- ruthenium monosilicide (Pm-3m), in tension along [100], other stresses relaxed: DFT-r2SCAN (remark: past the first instability in r2SCAN) lateral strain ε_lat parallel to [010] at 8.8% axial extension -2.0 %, lateral strain ε_lat parallel to [010] at 10% axial extension -2.3 %, lateral strain ε_lat parallel to [010] at 10.9% axial extension -2.7 %, lateral strain ε_lat parallel to [010] at 12.5% axial extension -3.2 %, lateral strain ε_lat parallel to [010] at 15% axial extension -4.2 %
- the reaction SiF2I* → SiFI* + F* on Si-terminated NiSi2(111): rev-vdW-DF2 (remark: this method missed its lab check) reaction barrier measured from the adsorbed reactant 0.96 eV
- HCHO* → CH2* + O* on the Mo/Si-terminated (110) surface of tetragonal MoSi2: RPBE//rev-vdW-DF2 reaction barrier measured from the adsorbed reactant 0.76 eV, energy of the activated complex relative to the reactant in the gas phase -0.32 eV
- polar orthorhombic (space group No. 29) ZrO2 with Sn on 3.12% of cation sites and uncompensated V_O on 3.12% of the O sublattice, stress-free, one quasi-random Zr31SnO62 cell: r2SCAN+rVV10 (remark: not checked against measurements) BH 192 GPa, shear modulus G (VRH) 100 GPa
- germanium (Fd-3m), ordered alloy with lead at a site fraction x = 1/16 on the germanium sublattice, neutral Ge15Pb cell of symmetry F-43m, in tension along [111], other stresses relaxed: DFT-r2SCAN (remark: on a k-mesh that may miss the band edges) calculated Eg at a tensile strain of 0% (highest filled to lowest empty state, 0 if the impurity supplies carriers) 0.00 eV, calculated Eg at a tensile strain of 1% (highest filled to lowest empty state, 0 if the impurity supplies carriers) 0.00 eV, calculated Eg at a tensile strain of 2.5% (highest filled to lowest empty state, 0 if the impurity supplies carriers) 0.00 eV, calculated Eg at a tensile strain of 5% (highest filled to lowest empty state, 0 if the impurity supplies carriers) 0.00 eV, calculated Eg at a tensile strain of 7.5% (highest filled to lowest empty state, 0 if the impurity supplies carriers) 0.00 eV, calculated Eg at a tensile strain of 10% (highest filled to lowest empty state, 0 if the impurity supplies carriers) 0.00 eV
- amorphous InGaZnO4 generated with a cooling rate of 270 K/ps, O atom (bonded to 3 In; 2.92 Å from the defect) at an O vacancy (charge +2; the missing O was bonded to 3 In; nearest metals In at 2.3 Å, In at 2.5 Å, In at 2.7 Å, In at 3.2 Å and Ga at 3.5 Å): DFT-r2SCAN (remark: not checked against measurements; a learned potential made the glass; without the cell's charged background, about 0.2 eV higher per unit of positive charge; with the core hole its sign may differ) O 1s XPS binding energy shift (initial-state approximation) referenced to the mean of all O sites in the defect-free film -0.26 eV, initial-state contribution to the O 1s binding energy shift, referenced to the same atom with no defect present -0.06 eV
- a free-standing (001) film of 6 cation layers cut from polar orthorhombic (Pca21) Hf0.5Zr0.5O2, polar axis c, Hf and Zr in alternate planes, 1×2 cell, with 1 × (OH⁻ added on the positive face and H⁺ added on the negative face) per 53 Å² cell: HSE06 on r2SCAN+rVV10 geometries (remark: not checked against measurements; sensitive to the arrangement of H; the k-mesh can miss a band edge) χ (bulk CBM, P⁺ surface) 3.12 eV, depth of the bulk conduction band minimum below the vacuum level of the negative polar face 2.03 eV
- e + NO3 → O + NO2+ + 2e (dissociative ionization, gas phase), parent molecule: the neutral radical of the nitrato ligand: CCSD(T)//ωB97X-D3(BJ) (remark: not checked against measurements) 0 K thermochemical limit for the reaction 11.50 eV
- SiH4 adsorbed on Si-terminated C54-TiSi2(111): rev-vdW-DF2 (remark: a pose with a barely broken bond is lower; some starts fell apart, so it may be short-lived) ΔZPE of adsorption 0.02 eV, adsorbate net charge from Bader charge analysis -0.03 e, work function change upon adsorption at one adsorbate per 1.36 nm² -0.02 eV, upper end of the adsorbate's harmonic vibrational spectrum 2175 cm^-1
- Li2PdIn (F-43m): r2SCAN with spin–orbit coupling (remark: not checked against measurements) electron-phonon coupling strength λ 0.395, transport e-ph coupling strength λtr 0.404, ω_log 11.7 meV
- the gas-phase dissociation AlH(OH2) → AlH + H2O: ωB97M-V//ωB97X-D3(BJ) (remark: not checked against measurements; a structure keeps a stray imaginary mode) bond dissociation energy (BDE) at 0 K 0.36 eV
- Ru(cyclo[C(CH(CH3)2)CHCHC(CH2)CHCH])(tmm) adsorbed on Ru(0001), tmm: trimethylenemethane: RPBE//rev-vdW-DF2 (remark: the same calculation in rev-vdW-DF2 missed its lab check) formation energy relative to Ru(s), CH4(g) and H2(g) 15.63 eV
- glassy ZrO2, one N2 molecule, at one cell's lowest site, centred 2.06 Å from the nearest atom of the undisturbed glass, closest contact N to O 2.41 Å, at rest: r2SCAN+rVV10 (remark: a learned potential made the glass; bonds of the glass change; for the intact gas, which may also react with the glass) harmonic vibrational frequency of the guest's highest mode with the glass atoms frozen 2450 cm^-1, 2nd highest guest harmonic frequency in the frozen-host approximation 330 cm^-1, 3rd highest harmonic vibrational wavenumber of the guest in the rigid glass 290 cm^-1, 4th highest guest harmonic frequency in the frozen-host approximation 250 cm^-1, 5th highest guest harmonic frequency in the frozen-host approximation 210 cm^-1, 6th highest guest harmonic frequency in the frozen-host approximation 170 cm^-1
- amorphous SiO2 with 4.1 OH per nm², reaction [C4H10O2Si]H* + Hf(NMe2)4 → [C4H10O2Si]Hf(NMe2)3* + HNMe2 (Hf(NMe2)4 = tetrakis(dimethylamido)hafnium) at a full inhibitor layer of butyltrihydroxysilane (bound by Si(nBu)(OH)3 + H* → SiC4H11O2* + H2O; 2.8 per nm²), less one molecule per cell,, 1.45 nm² cell: ωB97M-V//r2SCAN+rVV10 (remark: not checked against measurements; one patch of a glass that a learned potential made; the slab has a lower form) adsorbed-product state energy with respect to the isolated reactants -2.73 eV, reaction energy from the separated reactants to the separated products -1.50 eV
- the gas-phase ion-pair formation e⁻ + Fe(dmbd)(CO)2 → Fe(dmbd)(CO)⁻ + CO⁺ + e⁻, dmbd: 2,3-dimethylbutadiene: B2GP-PLYP-D3(BJ)//ωB97X-D3(BJ) (remark: not checked against measurements; a ground state's spin is unsure; spin-contaminated) 0 K thermochemical limit for the reaction 15.06 eV
- CuAu-I ordered InGaAs2 (P-4m2), Zr migration by the interstitial mechanism, an ordered alloy, path: the lowest for long-range travel within one plane, charge +2: DFT-PBEsol (remark: not checked against measurements) migration energy 0.93 eV, ΔVm (> 0 if the migration barrier rises under compression) -11.6 Å3, strain derivative of the migration barrier for biaxial strain in the (001) plane (tensile positive) 62 meV/%, lowest slope of migration energy versus tensile strain among orientations, uniaxial stress along [100] (tetragonal axes) 27 meV/%, maximum strain derivative of the migration barrier over orientations, for tensile strain under uniaxial stress along [100] of the tetragonal cell 30 meV/%